Computed values

We ran r2SCAN meta-GGA on Ir<sub>4</sub>Cu<sub>3</sub> (R3) (P = 20 GPa) and found that its lowest ω<sub>opt</sub>(Γ) (< 0 if imaginary) is 113.3 cm^-1.
We ran MACE-MPA-0 (machine-learned potential) on ScNbGe (P4/nmm) and found that its lowest ω<sub>opt</sub>(Γ) (< 0 if imaginary) is 108.9 cm^-1.
When ordered Cd<sub>0.8</sub>Mg<sub>0.2</sub>Se<sub>0.4</sub>Te<sub>0.6</sub> (Imm2) is calculated with r2SCAN meta-GGA, the lowest ω<sub>opt</sub>(Γ) (< 0 if imaginary) is 29.85 cm^-1.
When ZrNi<sub>2</sub>Si<sub>2</sub> (I4/mmm) (in the TaNi<sub>2</sub>Si<sub>2</sub> lattice) is calculated with HSE06 hybrid DFT, the lowest ω<sub>opt</sub>(Γ) (< 0 if imaginary) is 179.5 cm^-1.
We ran GGA-PBEsol on BaSr<sub>2</sub>NiO<sub>4</sub> (C2/c) and found that its lowest ω<sub>opt</sub>(Γ) (< 0 if imaginary) is 72.19 cm^-1.
We ran r2SCAN meta-GGA on WAlSe<sub>4</sub> (Cmmm) and found that its lowest ω<sub>opt</sub>(Γ) (< 0 if imaginary) is -103.5 cm^-1.
When Ca4P2ClBr (P2/m) (on the lattice of Sr4P2ClBr) is calculated with GAM, the lowest ω<sub>opt</sub>(Γ) (< 0 if imaginary) is -55.51 cm^-1, the mean high-frequency relative permittivity is 4.749 and the n<sub>avg</sub> (long-wavelength limit, mean over directions) is 2.179.
When CaCdVO<sub>4</sub> (Cm) is calculated with PET-OMat-S (machine-learned potential), the lowest ω<sub>opt</sub>(Γ) (< 0 if imaginary) is 54.85 cm^-1.
When L12 Pt3In (Pm-3m) (+1.2% uniaxial strain along [001]) is calculated with PET-OMat-S (machine-learned potential), the lowest ω<sub>opt</sub>(Γ) (< 0 if imaginary) is 91.27 cm^-1.
We ran WC on KAgTe (P63/mmc) and found that its lowest ω<sub>opt</sub>(Γ) (< 0 if imaginary) is 36.68 cm^-1.
We ran HSE06 hybrid DFT on TiCo2Ge (Fm-3m) (on the lattice of TiCo2Si) and found that its lowest ω<sub>opt</sub>(Γ) (< 0 if imaginary) is 238.1 cm^-1.
We ran CHGNet 0.3.0 (machine-learned potential) on brookite titanium dioxide (shear strain of +6.75% between the [100] and [001] directions) and found that its lowest ω<sub>opt</sub>(Γ) (< 0 if imaginary) is 83.05 cm^-1.
When CrPt2Ni2 (C2/m) is calculated with GGA-PBEsol (remark: not the ground state), the lowest ω<sub>opt</sub>(Γ) (< 0 if imaginary) is 140.4 cm^-1.
We ran PET-OMAD-S (machine-learned potential) on PdNiGe (P4/nmm) (-0.75% biaxial strain in the (110) plane) and found that its lowest ω<sub>opt</sub>(Γ) (< 0 if imaginary) is 86.89 cm^-1.
We ran r2SCAN meta-GGA on ordered Cd<sub>0.6</sub>Zn<sub>0.4</sub>Se<sub>0.4</sub>Te<sub>0.6</sub> (Imm2) (-2% (010) biaxial strain) and found that its lowest ω<sub>opt</sub>(Γ) (< 0 if imaginary) is 25.17 cm^-1.
We ran PET-OMat-S (machine-learned potential) on ScZr3 (P-6m2) and found that its lowest ω<sub>opt</sub>(Γ) (< 0 if imaginary) is 63.45 cm^-1.
We ran PET-MAD-S 1.6 (machine-learned potential) on BaPdAlIn (R3m) and found that its lowest ω<sub>opt</sub>(Γ) (< 0 if imaginary) is 73.72 cm^-1.
We ran HSE06 hybrid DFT on Cs2Li4Br5Cl (I-42m) (at 0.5 GPa) and found that its lowest ω<sub>opt</sub>(Γ) (< 0 if imaginary) is 45.67 cm^-1.
We ran GGA-PBEsol on Cu<sub>2</sub>ZnSnS<sub>3</sub>Se (P1) (ε_[010] = -1%, uniaxial) and found that its lowest ω<sub>opt</sub>(Γ) (< 0 if imaginary) is 69.76 cm^-1.
When MgCoNi2C (P4/mmm) is calculated with PET-OMat-S (machine-learned potential), the lowest ω<sub>opt</sub>(Γ) (< 0 if imaginary) is 144.1 cm^-1.
We ran GGA-PBEsol on SrBiBS4 (C2/m) (-2.4% biaxial strain in the (100) plane) and found that its lowest ω<sub>opt</sub>(Γ) (< 0 if imaginary) is 24.36 cm^-1, its mean high-frequency relative permittivity is 8.150 and its n<sub>avg</sub> (long-wavelength limit, mean over directions) is 2.855.
When Ag<sub>2</sub>ZnGeTe<sub>4</sub> (I-42m) is calculated with GGA-PBEsol, the lowest ω<sub>opt</sub>(Γ) (< 0 if imaginary) is 33.49 cm^-1.
When TeAsCl (P6<sub>3</sub>mc) (under uniaxial strain of +2.4% in the [1-100] direction, other dimensions fixed) is calculated with r²SCAN+D3(BJ), the lowest ω<sub>opt</sub>(Γ) (< 0 if imaginary) is 22.84 cm^-1.
We ran GGA-PBEsol on ScBiS<sub>2</sub> (C2/c) (ε_[010] = -2.4%, uniaxial) and found that its lowest ω<sub>opt</sub>(Γ) (< 0 if imaginary) is 35.23 cm^-1.